First-principles data

ωB97X-D3(BJ) gives gaseous NbCl5(NH3)⁺ (doublet, cation of: amminepentachloroniobium) a shortest Nb-Cl distance (center to ligand) of 2.211 Å, a longest Nb-Cl distance (center to ligand) of 2.444 Å, a Nb-N distance of 2.334 Å, a smallest Cl-Nb-Cl angle of 62 degrees, a largest Cl-Nb-Cl angle of 152 degrees and a smallest Cl-Nb-N angle of 80 degrees. PBE0-D3(BJ) gives gaseous NbCl4(OSiMe3) a shortest Nb-Cl distance (centre to ligand) of 2.296 Å, a longest Nb-Cl distance (centre to ligand) of 2.347 Å, a Nb-O distance (centre to ligand) of 1.795 Å, an intrinsic atomic orbital charge on the central Nb of 1.44 e and a Bader charge on the central Nb of 2.57 e. PBE0-D3(BJ) predicts that gaseous NbCl5(AsH3) has a shortest Nb-Cl distance (centre to ligand) of 2.260 Å, a longest Nb-Cl distance (centre to ligand) of 2.329 Å, a Nb-As distance (centre to ligand) of 2.823 Å, an intrinsic atomic orbital charge on the central Nb of 1.22 e and a Bader charge on the central Nb of 2.42 e. PBE0-D3(BJ) predicts that gaseous NbCl5(NMe3) has a shortest Nb-Cl distance (centre to ligand) of 2.264 Å, a longest Nb-Cl distance (centre to ligand) of 2.322 Å, a Nb-N distance (centre to ligand) of 2.528 Å, an intrinsic atomic orbital charge on the central Nb of 1.31 e and a Bader charge on the central Nb of 2.49 e. ωB97X-D3(BJ) gives gaseous NbCl3 (name: niobium trichloride) a shortest Nb-Cl distance (center to ligand) of 2.266 Å, a longest Nb-Cl distance (center to ligand) of 2.284 Å, a smallest Cl-Nb-Cl angle of 111 degrees and a largest Cl-Nb-Cl angle of 125 degrees. PBE0-D3(BJ) gives gaseous NbCl4(NHMe) a shortest Nb-Cl distance (centre to ligand) of 2.290 Å, a longest Nb-Cl distance (centre to ligand) of 2.331 Å, a Nb-N distance (centre to ligand) of 1.928 Å, an intrinsic atomic orbital charge on the central Nb of 1.37 e and a Bader charge on the central Nb of 2.47 e. PBE0-D3(BJ) predicts that gaseous NbCl4(OMe) has a shortest Nb-Cl distance (centre to ligand) of 2.275 Å, a longest Nb-Cl distance (centre to ligand) of 2.330 Å, a Nb-O distance (centre to ligand) of 1.835 Å, an intrinsic atomic orbital charge on the central Nb of 1.38 e and a Bader charge on the central Nb of 2.52 e. ωB97X-D3(BJ) predicts that gaseous NbCl5 (name: niobium pentachloride) has a shortest Nb-Cl distance (center to ligand) of 2.254 Å, a longest Nb-Cl distance (center to ligand) of 2.304 Å, a smallest Cl-Nb-Cl angle of 90 degrees and a largest Cl-Nb-Cl angle of 180 degrees. PBE0-D3(BJ) predicts that gaseous NbCl4(OtBu) has a shortest Nb-Cl distance (centre to ligand) of 2.301 Å, a longest Nb-Cl distance (centre to ligand) of 2.346 Å, a Nb-O distance (centre to ligand) of 1.782 Å, an intrinsic atomic orbital charge on the central Nb of 1.42 e and a Bader charge on the central Nb of 2.56 e. PBE0-D3(BJ) gives gaseous NbCl4(SMe) a shortest Nb-Cl distance (centre to ligand) of 2.272 Å, a longest Nb-Cl distance (centre to ligand) of 2.309 Å, a Nb-S distance (centre to ligand) of 2.345 Å, an intrinsic atomic orbital charge on the central Nb of 1.21 e and a Bader charge on the central Nb of 2.32 e. PBE0-D3(BJ) predicts that gaseous NbCl4(NCO) has a shortest Nb-Cl distance (centre to ligand) of 2.268 Å, a longest Nb-Cl distance (centre to ligand) of 2.317 Å, a Nb-N distance (centre to ligand) of 1.974 Å, an intrinsic atomic orbital charge on the central Nb of 1.36 e and a Bader charge on the central Nb of 2.50 e.